Simulation summary

γ-tellurium dioxide was studied in DFT (r2SCAN), where its calculated electronic band gap equals 3.48 eV. Experimentally, TeO2 (P41212) has an optical gap of 3.5 eV.

Within DFT-PBEsol, Sr2CuZnSi2 (space group P-6m2) is found to have a calculated electronic band gap of 0.00 eV.